Y<sub>6</sub>ScInN<sub>8</sub> (yttrium scandium indium nitride) (#12) by r2SCAN -> minimum first-shell distance around Y 2.368 Å, maximum first-shell bond length around yttrium 2.445 Å